First-principles data

AgCuO [Cmme], +2% uniaxial strain along [001] | DFT-PBE | computed electronic band gap: 0.29 eV